{"compound": "InGaZnO4 quenched into the amorphous state at 3 K ps⁻¹", "system": "O atom (neighbours Ga at 1.88 Å (which has 4 O), In at 2.19 Å (7 O), In at 2.19 Å (6 O); 3.26 Å from the defect) at an O vacancy holding one H (charge +1; as H on metal; the missing O was bonded to 2 Ga and 1 Zn; nearest metals Ga at 1.7 Å, Zn at 1.8 Å, Ga at 2.1 Å, Zn at 3.6 Å and In at 3.6 Å)", "method": "r2SCAN meta-GGA", "remark": "not checked against measurements; a learned potential made the glass; includes a lasting rearrangement of the glass; without the cell's charged background, about 0.2 eV higher per unit of positive charge; with the core hole its sign may differ", "O 1s BE shift (initial state only) vs. mean O BE of the defect-free film [eV]": -0.41, "change in the atom's initial-state O 1s binding energy on introducing the defect [eV]": -0.68}